Simulation summary

BaSmCuO2(BO3) (P4bm, #100) / DFT-r2SCAN / M_tot (excl. 4f) 0.00 μB per formula unit